Computed values

With r²SCAN, we obtain for CuAu-I-type MnPd a density of 9.12 g/cm³, an energy above competing phases of -79 meV/atom, a cohesive energy of 4.21 eV/atom and a states at Fermi level of 0.11 per eV per atom.